{"formula": "alpha-Al2O3", "sg": "R-3c", "case": "F on O's site next to interstitial O", "xc": "DFT (r2SCAN)", "remark": "F_O–O_i(0) has rearranged away from the named sites; F_O–O_i(-1) has rearranged away from the named sites", "metastable trap level Et − Ev (0/-) [eV]": 1.34}
{"formula": "Al2SiTe", "sg": "I-42d, no. 122", "case": "Mn_Al defect", "xc": "r²SCAN+rVV10 with HSE06 band edges", "remark": "further charges may be stable", "trap level Et − Ev (0/-) [eV]": 0.78, "trap depth Ec − Et (0/-) [eV]": 0.80}
{"formula": "HgTeCl", "sg": "C2/m", "xc": "hybrid DFT (HSE06)", "calculated monolayer bandgap Eg [eV]": 2.08}
{"formula": "SnSe", "sg": "Cmcm, no. 63", "xc": "r²SCAN+rVV10", "calculated monolayer bandgap Eg [eV]": 1.21, "calculated energy gap of an isolated layer including spin–orbit effects [eV]": 1.16}